Simulation summary

| crystal | symmetry | theory | volume [Å³ per atom] |
|---|---|---|---|
| strontium yttrium arsenide Sr2Y3As3 | I4/mmm | r2SCAN+rVV10 | 31.9 |
| YTeSe | Cmcm | r2SCAN+rVV10 | 27.8 |
| Zn4TeCl6 | F-43m | r2SCAN | 32.7 |
| zirconium antimonide Zr3Sb | Pm-3n | r2SCAN | 22.1 |
| tungsten molybdenum oxide WMoO6 | P4mm | r2SCAN+D4 | 13.9 |
| TiMo2 intermetallic | I4/mmm | r2SCAN | 15.7 |
| LaPt2Ag3 intermetallic | P6/mmm | r2SCAN | 19.9 |
| Lu2CSb | P63/mmc | r2SCAN | 20.4 |
| thorium zirconium telluride ThZrTe2 | P4/mmm | r2SCAN+rVV10 | 25.5 |
| cubic perovskite BaMoO3 | Pm-3m | r2SCAN | 13.3 |
| ThPo | P-6m2 | PBEsol | 32.2 |
| skutterudite SrRu4Sb12 | - | r2SCAN | 24.1 |